HSE06 run on beta-Ga2O3 (space group C2/m, No. 12), Ca–Fe complex (Ca_Ga–Fe_Ga), charge +1, spin 3/2, on the Ga site with 6 O at a mean 2.00 Å and the Ga site with 6 O at a mean 2.00 Å, about C1 symmetry, nucleus: Ga with 6 O at 1.91 to 2.11 Å, 3.06 Å from the atom with the most spin (remark: the ground state is unsure; the isotropic part lacks core polarization) finished: ⁶⁹Ga isotropic hyperfine coupling = 6.51 MHz, axial hyperfine coupling constant b of ⁶⁹Ga (with A∥ = a + 2b) = 0.92 MHz
DD-PBE0 on HSE06 geometries run on GaN (gallium nitride), Ge–Mn complex (Ge_Ga–Mn_Ga), charge +1, spin 2, about C1 symmetry, nucleus: Ga with 4 N at 1.93 to 1.97 Å, 3.18 Å from the atom with the most spin (remark: the isotropic part lacks core polarization) finished: ⁶⁹Ga isotropic hyperfine coupling = 18.3 MHz, axial hyperfine coupling constant b of ⁶⁹Ga (with A∥ = a + 2b) = 1.24 MHz
r²SCAN on HSE06 geometries run on GaAs (gallium arsenide), Si–Si complex (Si_As–Si_As), charge -1, spin 1/2, about C2v symmetry, nucleus: Ga with 2 Si at 2.43 to 2.44 Å and 2 As at 2.46 Å, 2.43 Å from the atom with the most spin (remark: probably depends on the cell's size; the isotropic part lacks core polarization; in a test radical the isotropic part was over 25% off the all-electron value) finished: ⁶⁹Ga isotropic hyperfine coupling = -80.0 MHz, axial hyperfine coupling constant b of ⁶⁹Ga (with A∥ = a + 2b) = 29.9 MHz